DFT results

Crystal  Space group  System  Theory  Remark  Energy of substitution [eV]
orthorhombic WCrO4 (tungsten chromium oxide)  Cmmm  molybdenum on the tungsten site, 1 in 4  DFT-PBEsol  not the ground state  0.2
orthorhombic AIS  Pmn21  tellurium on the sulfur site (next to 1 Ag and 3 In), 1 in 16  DFT-r2SCAN  -  0.5
tetragonal N4 O1 Ti8  P-4m2  chlorine on the nitrogen site (site 2 of 3), 1 in 8  DFT-PBEsol  -  4.0
orthorhombic La3AlO (lanthanum aluminum oxide)  Cmcm  yttrium on the lanthanum site (15-fold site), 1 in 18  PET-OMat-S (machine-learned potential)  -  -0.1
WMoS2Te2  R3m  Bi substituting for S (next to 3 Mo), 1 in 8  PET-OMat-S (machine-learned potential)  doubtful: it includes the strain energy of another functional's geometry  1.9
triclinic Al3 As4 In2 P1  P1  silicon on the phosphorus site, 1 in 4  DFT-PBEsol  -  2.0
alpha-SrCN2  Pnma  Ba substituting for Sr, 1 in 8  DFT-PBEsol  -  0.2
La2Ni3CuAs4  P-4m2  Li substituting for Cu, 1 in 4  MACE-MPA-0 (machine-learned potential)  -  -0.7
tetragonal YCo2P2 (yttrium cobalt phosphide)  P4/nmm  zinc on the cobalt site (4-fold site), 1 in 16  DFT-r2SCAN  -  0.9
orthorhombic Br2 Hg5 O4  Ibam  indium on the mercury site (site 1 of 3), 1 in 20  mBEEF  doubtful: it includes the strain energy of another functional's geometry  -2.5
trigonal Hf3Zr3VBi2 intermetallic  P31m  tantalum on the zirconium site, 1 in 9  AM05  doubtful: it includes the strain energy of another functional's geometry  1.4
tetragonal CaPdIn5 intermetallic  P4/mmm  tin on the indium site (11-fold site), 1 in 20  DFT-HSE06  -  0.2
Pb5S2SeTe2  C2  As substituting for S (site 1 of 2), 1 in 6  DFT-HSE06  doubtful: it includes the strain energy of another functional's geometry  1.6
L12-ordered Au3Cu  -  hafnium on the copper site, 1 in 8  DFT-HSE06  doubtful: it includes the strain energy of another functional's geometry  -1.1
Cu3AsTe4  I-42m  Bi substituting for As, 1 in 4  DFT-HSE06  -  0.1
monoclinic Ga2AlN3 (gallium aluminum nitride)  Cc  carbon on the nitrogen site (site 2 of 3), 1 in 24  DFT-r2SCAN  -  4.1